First-principles data

1. monoclinic HfO2, point defect C_O, charge -1, spin 1/2, on the O site with 4 Hf at a mean 2.20 Å, about C1 symmetry, nucleus: Hf with 6 O at 2.08 to 2.24 Å and 1 C at 2.20 Å, 2.2 Å from the atom with the most spin: HSE06 (remark: this charge is never the stable one; the isotropic part lacks core polarization) isotropic ¹⁷⁷Hf hyperfine coupling a -19.3 MHz, axial ¹⁷⁷Hf hyperfine coupling b (A∥ = a + 2b) -0.76 MHz